Computed values

| formula | space group | case | theory | calculated band-gap energy [eV] |
|---|---|---|---|---|
| ZrSiCSn | Pmn2₁, #31 | keeping the GeSiCSn lattice | LDA | 0.00 |
| cubic CdKF₃ | Pm-3m, #221 | - | HSE06 | 5.05 |
| ZnCd₂MgS₄ | P3m1, #156 | +1.5% equibiaxial strain in (0001) | GW (G0W0@PBE) | 2.63 |
| Sr2ZrPbO6 | P4/mmm | on the lattice of Ba2ZrPbO6 | HSE06@PBE | 2.66 |